With harmonic transition-state theory on RPBE//rev-vdW-DF2, we obtain for cleavage of CH$_2$CCHC* into CH$_2$C* and CHC* on PtSi(011) terminated by Si (axis convention b < a < c) (remark: the surface itself rearranges) a log10 of the backward rate constant in s⁻¹ (300 °C, per site at unit coverages) of 4.2.
With harmonic transition-state theory on rev-vdW-DF2, we obtain for Si$_2$H$_6$* dissociation to 2 SiH$_3$* on Mo(110) pre-covered with 8.0 O atoms/nm² (lateral cell area: 1.12 nm²) (remark: this method missed its lab check on clean surfaces' barriers; the layer rearranges into a higher form than its reference, and a lower one may exist; an adsorbed state may be short-lived) a log10 of the backward rate constant in s⁻¹ (300 °C, per site at unit coverages) of 4.3.
Calculations on the reaction IrCp(CO)2* → IrCp(CO)* + CO* on Ir(211) with harmonic transition-state theory on rev-vdW-DF2 (remark: this method missed its lab check on barriers; it probably has a faster way to split) yield a log10 of the backward rate constant in s⁻¹ (300 °C, per site at unit coverages) of 6.1 and a log10 of the reaction probability per collision from the gas (300 °C) of 0.0.
Calculations on decomposition of surface-bound CNH$_2$ to NH$_2$* and a carbon adatom on Si-terminated C54 TiSi$_2$ (111) with harmonic transition-state theory on rev-vdW-DF2 (remark: this method missed its lab check on barriers; the surface itself rearranges) yield a log10 of the backward rate constant in s⁻¹ (300 °C, per site at unit coverages) of -0.5.